{"compound": "Lu3RuO7", "space_group": "Amm2", "method": "r²SCAN", "electrons per atom (filled shells, Lu 5d)": 1.2, "band centre from the valence band top (filled shells, Lu 5d) [eV]": -3.03, "electrons per atom (filled shells, Lu 4f)": 14, "band centre from the valence band top (filled shells, Lu 4f) [eV]": -2.22, "electrons per atom (filled shells, Ru 4d)": 5.5, "band centre from the valence band top (filled shells, Ru 4d) [eV]": -4.25}
{"compound": "orthorhombic SrYAuTe₃", "space_group": "No. 62", "method": "r²SCAN+rVV10", "volume [Å³ per atom]": 30.6}
{"compound": "monoclinic In₆BrCl₅", "space_group": "No. 12", "method": "r²SCAN+rVV10", "electrons per atom (filled shells, In 5s)": 1.8, "band centre from the valence band top (filled shells, In 5s) [eV]": -3.32, "electrons per atom (filled shells, In 5p)": 0.9, "electrons per atom (filled shells, Br 4p)": 5.3, "band centre from the valence band top (filled shells, Br 4p) [eV]": -3.36, "electrons per atom (filled shells, Cl 3p)": 5.4}
{"compound": "monoclinic C₁₄H₈ClCrHgNO₃", "space_group": "No. 4", "method": "HSE", "calculated least direct gap [eV]": 3.32, "calculated band gap with spin-orbit coupling [eV]": 3.27, "calculated least direct gap with spin-orbit coupling [eV]": 3.31}